gas-phase reaction Sn(dmamp)2 → Sn(dmamp) + dmamp, dmamp: 1-dimethylamino-2-methyl-2-propoxo by ωB97M-V//PBE0-D3(BJ) (remark: not checked against measurements) -> bond dissociation enthalpy at 298 K 395.8 kJ/mol, Gibbs energy of reaction at 298 K and 1 bar 328 kJ/mol, Gibbs energy of reaction at 500 K and 1 bar 279 kJ/mol, Gibbs energy of reaction at 700 K and 1 bar 231 kJ/mol
gas-phase reaction In(OEt)3 → In(OEt)2 + OEt by ωB97M(2)//PBE0-D3(BJ) (remark: not checked against measurements) -> bond dissociation enthalpy at 298 K 296.2 kJ/mol
gas-phase reaction NbHF4 → NbF4 + H by PBE0-D3(BJ) (remark: not checked against measurements) -> bond dissociation enthalpy at 298 K 221.9 kJ/mol, reaction entropy at 298 K and 1 bar 117 J/(mol K)
the gas-phase reaction Fe(dmamp)2 → Fe(dmamp) + dmamp, dmamp: 1-dimethylamino-2-methyl-2-propoxo by PBE0-D3(BJ) (remark: not checked against measurements; the functionals disagree widely; a ground state's spin is unsure) -> bond dissociation enthalpy at 298 K 434.0 kJ/mol, reaction entropy at 298 K and 1 bar 224 J/(mol K)
gas-phase reaction HfF4(NMe3) → HfF4 + NMe3 by r²SCAN-D4//PBE0-D3(BJ) (remark: not checked against measurements) -> bond dissociation enthalpy at 298 K 112.2 kJ/mol
gas-phase reaction GaHCl2 → GaCl2 + H by ωB97M(2)//PBE0-D3(BJ) (remark: not checked against measurements) -> bond dissociation enthalpy at 298 K 327.1 kJ/mol
gas-phase reaction HfF4(AsH3) → HfF4 + AsH3 by PBE0-D3(BJ) (remark: not checked against measurements) -> bond dissociation enthalpy at 298 K 29.9 kJ/mol, reaction entropy at 298 K and 1 bar 123 J/(mol K)
the gas-phase reaction InCl3(PH3) → InCl3 + PH3 by r²SCAN-D4//PBE0-D3(BJ) (remark: this method missed its lab check) -> bond dissociation enthalpy at 298 K 69.5 kJ/mol
gas-phase reaction ZnCl2(py) → ZnCl2 + pyridine, py: pyridine by PBE0-D3(BJ) (remark: not checked against measurements) -> bond dissociation enthalpy at 298 K 106.4 kJ/mol, reaction entropy at 298 K and 1 bar 144 J/(mol K)
the gas-phase reaction TiF4(NH2Me) → TiF4 + MeNH2 by PBE0-D3(BJ) (remark: not checked against measurements) -> bond dissociation enthalpy at 298 K 83.9 kJ/mol, reaction entropy at 298 K and 1 bar 146 J/(mol K)
gas-phase reaction InH2(CF3) → InH(CF3) + H by ωB97M-V//PBE0-D3(BJ) (remark: not checked against measurements) -> bond dissociation enthalpy at 298 K 300.7 kJ/mol, Gibbs energy of reaction at 298 K and 1 bar 267 kJ/mol, Gibbs energy of reaction at 500 K and 1 bar 244 kJ/mol, Gibbs energy of reaction at 700 K and 1 bar 221 kJ/mol
the gas-phase reaction GeCl3(acac) → GeCl2(acac) + Cl, acac: acetylacetonato by CCSD(T)//PBE0-D3(BJ) -> bond dissociation enthalpy at 298 K 339.2 kJ/mol
gas-phase reaction GeH2 → GeH + H by ωB97M-V//PBE0-D3(BJ) -> bond dissociation enthalpy at 298 K 286.2 kJ/mol, Gibbs energy of reaction at 298 K and 1 bar 256 kJ/mol, Gibbs energy of reaction at 500 K and 1 bar 235 kJ/mol, Gibbs energy of reaction at 700 K and 1 bar 213 kJ/mol
the gas-phase reaction MoCl5(thf) → MoCl5 + THF, thf: tetrahydrofuran by PBE0-D3(BJ) (remark: this method missed its lab check) -> bond dissociation enthalpy at 298 K 78.2 kJ/mol, reaction entropy at 298 K and 1 bar 171 J/(mol K)
gas-phase reaction PtBr4 → PtBr3 + Br by ωB97M-V//PBE0-D3(BJ) (remark: not checked against measurements; the functionals disagree widely; a ground state's spin is unsure) -> bond dissociation enthalpy at 298 K 122.3 kJ/mol, Gibbs energy of reaction at 298 K and 1 bar 80 kJ/mol, Gibbs energy of reaction at 500 K and 1 bar 51 kJ/mol, Gibbs energy of reaction at 700 K and 1 bar 22 kJ/mol
the gas-phase reaction ZrCp(OEt)3 → ZrCp(OEt)2 + OEt by ωB97M(2)//PBE0-D3(BJ) (remark: not checked against measurements) -> bond dissociation enthalpy at 298 K 447.1 kJ/mol